| crystal | symmetry | case | theory | ionization energy [eV] |
|---|---|---|---|---|
| orthorhombic antiperovskite Sr3SiO(100) slab | - | d_slab = 3.5 Å | DFT-PBEsol | 2.47 |
| trigonal CaZn2Bi2(11-20) slab | P-3m1 | d_slab = 9.1 Å | vdW-DF3-opt2 | 4.03 |
| SrCaSn | F-43m | (110) surface, 8.2 Å film | DFT-HSE06 | 3.41 |
| Y2HfO5 | Cmcm | (001) surface, 5.4 Å film | vdW-DF-C09 | 3.91 |
| CsPdTe | C2/m | (010) surface, 4.6 Å film | DFT-PBEsol | 3.35 |
| orthorhombic ordered LaP0.8As0.2(100) slab | Immm | d_slab = 8.5 Å | DFT-r2SCAN | 3.48 |
| SrV3O8 | C2/m | (110) surface, 9.3 Å film | DFT-HSE06 | 6.55 |
| monoclinic ZrF4(001) slab | P21/c | d_slab = 3.8 Å | WC | 10.05 |
| trigonal CdCo2F6(10-11) slab | P-31m | d_slab = 13.2 Å | HISS | 8.59 |
| Ca2CdSb2 | Pnma | (010) surface, 9.2 Å film | DFT-HSE06 | 4.26 |
| orthorhombic Cs2PbBrI3(100) slab | Immm | d_slab = 8.8 Å | DFT (LDA) | 5.37 |
| monoclinic ordered Cd0.75Hg0.25Se0.25Te0.75(010) slab | Cm | d_slab = 6.8 Å | DFT-PBEsol | 5.26 |
| monoclinic RaS2(010) slab | C2/c | d_slab = 4.8 Å | DFT-PBEsol | 5.03 |
| rhombohedral AgGaTe2(11-20) slab | R3m | d_slab = 8.9 Å | DFT-HSE06 | 5.54 |
| monoclinic TiGeO4(001) slab | P21/c | d_slab = 7.4 Å | DFT-HSE06 | 7.75 |
| cubic V4AlSe8(001) slab | F-43m | d_slab = 10.1 Å | DFT-r2SCAN | 5.68 |